DFT results

r2SCAN with HSE06 band edges predicts that substitutional hafnium (Hf_Ge) in α-germanium (remark: further charges may be stable) has a charge-state transition level (0/1−) referenced to the VBM of 0.71 eV and a charge-state transition level (0/1−) under the CBM of 0.05 eV.
hybrid DFT (HSE06) predicts that substitutional aluminum on the magnesium site (Al_Mg) in trigonal CaMg2Bi2 (space group P-3m1, no. 164) (remark: further charges may be stable) has a charge-state transition level (1+/1−) referenced to the VBM of 0.90 eV and a charge-state transition level (1+/1−) under the CBM of 0.22 eV.
hybrid DFT (HSE06) predicts that substitutional aluminum on the zinc site (Al_Zn) in monoclinic Zn2Si2SbAs3 (space group C2, no. 5) has a charge-state transition level (1+/0) referenced to the VBM of 1.37 eV and a charge-state transition level (1+/0) under the CBM of 0.01 eV.
r2SCAN+rVV10 with HSE06 band edges predicts that a vacant hydrogen site (Va_H) in monoclinic C14H14Cl2N4Zn (space group P21, no. 4) (position 2a, x/a = 0.35, y/b = 0.9, z/c = 0.86) (remark: further charges may be stable) has a charge-state transition level (1+/0) referenced to the VBM of 2.43 eV, a charge-state transition level (1+/0) under the CBM of 2.85 eV, a charge-state transition level (0/1−) referenced to the VBM of 3.16 eV and a charge-state transition level (0/1−) under the CBM of 2.12 eV.